Simulation summary

Compound & Symmetry & System & Theory & Density of states within about 0.4 eV of the Fermi level [states/eV per atom] \\
\hline
NbSeS & P3m1 & (1,1) superlattice & r2SCAN+D3(BJ) & 0.531 \\